Al$_4$Ga$_3$TlI$_{16}$ in P2, gap: HSE06 / the Bethe-Salpeter equation (on r2SCAN's bands, from HSE06's gap) / first bright exciton energy (based on the HSE06 gap) 3.34 eV